Computed values

Calculations on GaCl3 adsorbed on hydroxylated anatase TiO2(001), with 4.7 terminal OH per nm² (coverage 0.78 per nm², intact) with r2SCAN+rVV10 (remark: the real surface's reconstruction is left out) yield a shortest bond from adsorbate Ga to surface O of 1.91 Å, a d_min(H···Cl) for O-H···Cl hydrogen bonds donated by the surface of 2.27 Å and a largest change in Ga-Cl bond length on adsorption of 0.063 Å.
Calculations on the step along [1-10] on the (110) surface of WSi2 (C11b structure, unreconstructed, one layer high, from the vicinal (1 1 -1) surface with terraces 7.8 Å wide, third lowest-energy edge termination in PBEsol at midway chemical potentials, whose least coordinated atom is W with 5 neighbours, with 1 fewer Si atom per period than the crystal and its terraces would have, for the Si atom with 7 neighbours within 3.13 Å) with PBEsol yield a displacement u⊥ from the bulk lattice site (normal to the vicinal plane, positive outwards) of 0.01 Å and a mean signed deviation of bond lengths from their bulk values of 0.0 %.
Calculations on the first transition state in the aqueous oxidation of the Si-Si bond of Si(SiH3)(OH)2-SiH3 (a cluster model of silicon) by H2O2 with HCl (3 further explicit waters, etchant at 1 mol/L, its parts already together, multistep oxidation; at this point: Si-O forms and H transfer) with B3LYP-D4/C-PCM yield a length of the Si–Si bond to the leaving group of 2.355 Å, an imaginary frequency magnitude of 405 1/cm, an internuclear distance of the nascent Si–O bond of 1.915 Å and a ∠(incoming group···central atom–leaving group) of 91 degrees.
Calculations on the reaction MoCp2* → Mo(cyclo[CCHCHCHCH])(Cp)* + H* on Si-terminated tetragonal MoSi2(112) with rev-vdW-DF2 (remark: the barrier may be too low, as DFT didn't follow the whole path) yield a length of the breaking C-H bond in the transition state of 1.62 Å, an absolute value of the transition-state imaginary frequency, frozen slab of 719 1/cm, a net Bader charge of the adsorbate at the transition state of -1.47 e and an E_ZPE(TS) − E_ZPE(IS) of -0.19 eV.
With harmonic transition-state theory on r2SCAN+rVV10//rev-vdW-DF2, we obtain for the reaction NH* + O* → OH* + N* on W(110) (remark: the same calculation in rev-vdW-DF2 missed its lab check on barriers) a log₁₀(k1/s⁻¹), forward step, per site with θ = 1 for each adsorbed reactant, T = 200 °C of -4.4, a log₁₀(k1/s⁻¹), forward step, per site with θ = 1 for each adsorbed reactant, T = 300 °C of -1.3, a log₁₀(k1/s⁻¹), forward step, per site with θ = 1 for each adsorbed reactant, T = 400 °C of 0.8 and a log10 of the reverse rate constant in s⁻¹ at 300 °C, per site at unit coverages of 7.7.
With r2SCAN-D4/SMD//B3LYP-D4 with no outer waters, we obtain for the aqueous conversion of [Cu(C6H5O7)(H2O)]²⁻ (roughly tetrahedral, singlet, ligand bound by 1 alcohol OH and 2 carboxyl O, protonated at coordinated alcohol O) to [Cu(C6H5O7)(H2O)]²⁻ (T-shaped, singlet, ligand bound by 1 alcohol OH and 1 carboxyl O, protonated at coordinated alcohol O) (ligand, in any protonation state: citrate) (remark: not checked against measurements) a standard Gibbs energy change (ΔG°, 25 °C) of 3.0 kJ mol⁻¹.
With r2SCAN+rVV10, we obtain for the reaction SiH4(g) → SiH3* + H* (dissociative adsorption; SiH3 goes to the Ge atom and H to the Si atom) at two bonded surface atoms (bare Si and bare Ge) on otherwise H-terminated Si(110) (A = 1.25 nm² per surface cell) a length of the newly formed Si-Ge bond in the product of 2.39 Å and a length of the newly formed H-Si bond in the product of 1.50 Å.
With r2SCAN, we obtain for cubic molybdenum [Im-3m, no. 229] (constant hydrostatic P = −2 GPa, tension ∥ [111], other σij relaxed, σ and ε referenced to the state under P alone) a lowest phonon frequency at 15% tensile strain (small-supercell wavevectors, translational modes excluded, negative if imaginary) of 2.05 THz and a lowest phonon frequency at 20% tensile strain (small-supercell wavevectors, translational modes excluded, negative if imaginary) of 1.47 THz.
With DD-r2SCAN + one-dimensional multiphonon theory with HSE06 coupling, we obtain for the Va_O–Va_O pair in monoclinic IGZO [P2/m, no. 10] (no cation disorder, O site with first shell of 2 Ga + 2 Zn at mean distance 1.99 Å and O site with first shell of 2 Ga + 2 Zn at mean distance 1.99 Å, net spin moment 1 μB in charge state +1 and 0 μB in charge state 0, charge state +1 being a metastable configuration) (remark: one charge is never the lowest (negative U); other routes probably dominate; such values missed their lab check badly, and real capture can be far faster) a direct non-radiative multiphonon capture cross-section for electrons at 300 K, defect initially in charge state +1 of 1.6e-16 cm².
Calculations on hydrogen interstitial in the subsurface region of θ-CuAl2(001) (Al-terminated) (adsorbate density 9.6 H nm⁻² (7/cell), lowest-energy position of the weakest-bound atom for depths from 2.15 to 5 Å, remaining adsorbates on the surface) with BEEF-vdW on rescaled rev-vdW-DF2 geometries (remark: the same calculation in rev-vdW-DF2 missed its lab check on pure metals) yield an energy with respect to surface-adsorbed H of 0.51 eV.
Calculations on COS on H-covered Ru(0001) (θ_H = 1 ML, fcc hollows) (not dissociated, surface concentration 0.99E14 cm-2) with r2SCAN+rVV10 (remark: partly dissociated, with a bond stretched by over 18%; at best metastable, as a reacted form is lower in r2SCAN+rVV10) yield a surface preparation energy (distortion to the adsorption geometry) of 1.35 eV, a deformation energy of the adsorbate of 2.61 eV, an interaction energy of adsorbate and substrate frozen in their adsorbed geometries of -4.24 eV, a non-local van der Waals contribution to the adsorption energy of -0.35 eV, a change in zero-point vibrational energy on adsorption of 0.01 eV and a highest normal-mode wavenumber of the adsorbate in the harmonic approximation of 1786 1/cm.
Calculations on the initial uptake of MoCl5 after the inhibitor bis(dimethylamino)dimethylsilane (100 Pa; a layer with a one-molecule gap in each cell wherever it stays, which leaves SiOCH with none) on Mo(110) (bare) versus SiOCH, represented by methylated amorphous SiO2 with 2.8 Si–CH3 and 1.4 OH per nm² (precursor pressure at the surface 10 Pa) with transition-state theory on optB88-vdW//r2SCAN+rVV10 (no better than guessing on published processes) (remark: r2SCAN+rVV10 missed its lab check on sticking probabilities; first steps on ideal surfaces, not a film's selectivity; one patch of a glass that a learned potential made; the slab may have a lower form; this approach missed its lab check on selectivity; uptake on Mo(110) is rough) yield a log10 of the uptake selectivity for Mo(110) over SiOCH (ratio of rates) at 250 °C of 2.3, a log10 of the uptake selectivity for Mo(110) over SiOCH (ratio of rates) at 400 °C of 2.9 and a log10 of the uptake selectivity for Mo(110) over SiOCH (ratio of rates) at 550 °C of 3.2.
Calculations on an inhibitor layer of trimethylamine (bound by NMe3 → NMe3*) on amorphous HfO2 with 6.7×10¹⁴ OH/cm² (1.19 nm² supercell, coverage of 0.8 molecules/nm²) with r2SCAN+rVV10 (remark: one patch of a glass that a learned potential made; this layer may not form) yield a van der Waals surface coverage of 0.23, a maximum gap diameter, d_max of 9.1 Å and a mean top-atom height of the adsorbed molecules above the surface of 1.7 Å.
Calculations on layered hexagonal GaN alloyed with In (33.3% of the cation sublattice), flat layers imposed (in-plane cell vectors of the wurtzite phase's (0001) plane scaled by +1% biaxial strain, one special quasi-random Ga32In16N48 cell) with r2SCAN (remark: not checked against measurements) yield a lattice parameter a of 3.337 Å and a c-axis lattice constant of 5.206 Å.
With ωB97X-D3(BJ), we obtain for gaseous MoCp⁺ (triplet, cation of: (cyclopentadienyl)molybdenum) a length of the shortest bond between central Mo and ligand C of 2.142 Å and a longest Mo(center)–C(ligand) distance of 2.266 Å.
With transition-state theory on ωB97M-V//r2SCAN+rVV10, we obtain for the reaction NH2* + H2O2 → OOH* + NH3 (surface group's replacement) on amorphous Si2N2O with 1.7 NH2, 3.4 OH and 3.4 NH per nm² (A = 1.18 nm² per surface cell) (remark: not checked against measurements; its edge-sharing tetrahedra may be unusually reactive; one patch of a glass that a learned potential made) a log10 of the rate constant in s⁻¹ from the adsorbed state at 300 °C of 4.8 and a log10 of the rate constant in s⁻¹ from the adsorbed state at 400 °C of 5.7.